{"formula": "PbBi2Se4", "case": "two-dimensional structure, ε_yy = +3%, other strain components zero, y in-plane and ⊥ shortest lattice vector", "xc": "SCAN", "orientationally averaged effective hole mass (harmonic average) [mₑ]": 0.773, "strain energy E_s [meV/atom]": 5.136, "uniaxial stress as force per unit width (positive for tension) [N/m]": 2.556}
{"formula": "Ga6AsSb5", "sg": "Cm", "xc": "DFT-r2SCAN", "remark": "doubtful: the gap is so narrow that the bands may be inverted", "orientationally averaged effective hole mass (harmonic average) [mₑ]": 0.058}